DFT results

Within SCAN+rVV10, Al₅Cu₄Ir in C2/m (remark: doubtful: it includes the strain energy of another functional's geometry) is found to have an E_f of -0.46 eV/atom.
Ga₃InP₂Sb₂ in Cmm2 (+1.5% uniaxial strain along [100]) was studied in r2SCAN, where its maximum first-shell bond length around antimony equals 2.746 Å and its average lateral strain equals -0.350 %.